We ran r²SCAN+rVV10//rev-vdW-DF2 on the reaction Al(acac)(CH3)* → Al(acac)* + CH3* on Mo(111) (acac: acetylacetonate) (remark: this method puts whole depositions too far uphill) and found that its reaction energy (each species adsorbed separately) is 0.15 eV. We ran HSE06-D3(BJ)//r²SCAN+rVV10 on the reaction N-H* + Ru(cymene)(chd) → N-Ru(cymene)(chd·H)* (Ru(cymene)(chd) = (1,3-cyclohexadiene)(p-cymene)ruthenium) at a full inhibitor layer of acetylacetone (enol) (bound by Hacac + NH2* → C5H7O2* + NH3; 3.4 per nm²), less one molecule per cell, on amorphous Si3N4 with 4.3 NH2 and 4.3 NH per nm² (1.16 nm² cell) (remark: not checked against measurements; a spectator ligand has slipped on or left its metal; its edge-sharing tetrahedra may be unusually reactive; one patch of a glass that a learned potential made; other bonds change too; the slab has a lower form) and found that its reaction energy (from the separated reactants to the adsorbed products) is 0.73 eV. When the reaction Mo((CH3)3CN)2(NH3)* → Mo((CH3)3CN)(NH3)* + (CH3)3CN* on Mo/N-terminated β-Mo2N(001) is calculated with RPBE//rev-vdW-DF2 (remark: this method puts whole depositions too far uphill; the program warned about an electronic state), the reaction energy (each species adsorbed separately) is 0.77 eV. When the reaction CH3C(N)NCHO* + O* → CH3C(N)NCO* + OH* on the Cu(111) surface is calculated with optB88-vdW//rev-vdW-DF2 (remark: not checked against measurements), the reaction energy (each species adsorbed separately) is -0.03 eV. We ran optB88-vdW//r²SCAN+rVV10 on the reaction [C2H2N3]* + Ru(tmm)(CO)3 → [C2H2N3]Ru(tmm)(CO)2* + CO (Ru(tmm)(CO)3 = tricarbonyl(trimethylenemethane)ruthenium) at a full inhibitor layer of 1,2,4-triazole (bound by triazole → C2H2N3* + ½ H2; 5.6 per nm²) on TiN(100) (clean surface) (1.78 nm² cell) (remark: not checked against measurements) and found that its reaction energy (from the separated reactants to the adsorbed products) is -0.08 eV and its reaction energy (from the separated reactants to the separated products) is 0.23 eV. When the reaction SiH3(NiPr2) → SiH3* + NiPr2* (SiH3(NiPr2) = (diisopropylamino)silane) on bare Ru(0001) slab (1.01 nm² cell) is calculated with rev-vdW-DF2//r²SCAN+rVV10 (remark: not checked against measurements), the reaction energy (from the separated reactants to the adsorbed products) is -3.37 eV. We ran optB88-vdW//rev-vdW-DF2 on the Langmuir–Hinshelwood step Al(CH3)2* + WO2Cl2* → Al(CH3)2Cl* + WO2Cl* on W(110) (remark: this method puts whole depositions too far uphill; a pose with a barely broken bond is lower) and found that its reaction energy (each species adsorbed separately) is -0.35 eV. We ran rev-vdW-DF2 on the surface reaction cyclo[C(CH2)CHCHCHCH](ads) → cyclo[C(CH)CHCHCHCH](ads) + H(ads) on Rh(211) (remark: not checked against measurements) and found that its reaction energy (each species adsorbed separately) is 0.32 eV. When the reaction Mo(cht)(CO)3 → C10H7MoO3* + H* (by C-H scission; Mo(cht)(CO)3 = tricarbonyl(cycloheptatriene)molybdenum) on bare C54-TiSi2(001) (1.57 nm² cell) is calculated with RPBE//r²SCAN+rVV10 (remark: not checked against measurements; other bonds change too; the slab has a lower form), the reaction energy (from the separated reactants to the adsorbed products) is 0.51 eV. We ran r²SCAN+rVV10//rev-vdW-DF2 on the reaction SiCl2N(CH3)2* → SiClN(CH3)2* + Cl* on Si-terminated ZrSi2(021) (axes c < a < b) (remark: not checked against measurements) and found that its reaction energy (each species adsorbed separately) is -0.64 eV. When SiCl2N(CH3)2(ads) → SiClN(CH3)2(ads) + Cl(ads) on CoSi(100) with mixed Co/Si termination is calculated with optB88-vdW//rev-vdW-DF2 (remark: not checked against measurements), the reaction energy (each species adsorbed separately) is 0.37 eV. When the reaction O-Hf(OMe)3* → O-HfH(OMe)2* + H2C=O (β-hydride elimination; following O-H* + Hf(OMe)4 → O-Hf(OMe)3* + MeOH; the grafted Hf is bonded to one O and one OH of the surface) on hydroxylated α-cristobalite SiO2(101) with 4.9 single silanols per nm² (1.63 nm² cell) is calculated with rev-vdW-DF2//r²SCAN+rVV10 (remark: not checked against measurements), the reaction energy (to the separated products) is 2.91 eV, the reaction energy (to the adsorbed products, before desorption) is 2.27 eV and the desorption energy of the gaseous product is 0.64 eV. We ran HSE06-D3(BJ)//r²SCAN+rVV10 on the reaction BuCCH → C6H9* + H* (by C-H scission; BuCCH = 1-hexyne) on amorphous HfO2 surface with an OH density of 6.7 nm⁻² (1.19 nm² cell) (remark: not checked against measurements; one patch of a glass that a learned potential made) and found that its reaction energy (from the separated reactants to the adsorbed products) is -0.44 eV. When HN(CH3)2(ads) → N(CH3)2(ads) + H(ads) on HfN(100) with mixed Hf/N termination is calculated with optB88-vdW//rev-vdW-DF2 (remark: not checked against measurements; the program warned about an electronic state), the reaction energy (each species adsorbed separately) is -0.60 eV. We ran r²SCAN on r²SCAN+rVV10 geometries on the reaction Si-H + HF → Si-F + H2 of one molecule with one Si-H bond in Si44N62H26 model of a-SiN:H with 20% hydrogen content (lowest found in a search over such bonds) (remark: the same calculation in r2SCAN+rVV10 missed its lab check on reaction energies; the glass is a bond-switching model) and found that its reaction energy (from the free gas and the empty glass, with the by-product removed to the gas, negative if favourable) is -1.64 eV. We ran optB88-vdW//rev-vdW-DF2 on the reaction Co(CH2CHCH)(CO)3* → Co(CO)3* + CH2CHCH* on Si-terminated CoSi2(111) (remark: this method puts whole depositions too far uphill) and found that its reaction energy (each species adsorbed separately) is -0.57 eV.